DD-PBE0 on HSE06 geometries gives F_i–Ca_Ga in hexagonal GaN (charge -1, spin 1/2, about C1 symmetry, nucleus: Ga with 4 N at 1.89 to 1.94 Å, 1.89 Å from the atom with the most spin) an e²qQ/h for ⁶⁹Ga of 18.6 MHz and a N↑ − N↓ in the atom's Voronoi cell of -0.001 electrons.
r²SCAN on HSE06 geometries gives Ti_Ga–Si_Ga in β-Ga2O3 (charge +1, spin 1/2, on the Ga site with 4 O at a mean 1.84 Å and the Ga site with 6 O at a mean 2.00 Å, about Cs symmetry, nucleus: Ga with 4 O at 1.83 to 1.87 Å, 3.46 Å from the atom with the most spin, mean of 2 alike) an e²qQ/h for ⁶⁹Ga of 13.9 MHz and a N↑ − N↓ in the atom's Voronoi cell of 0.000 electrons.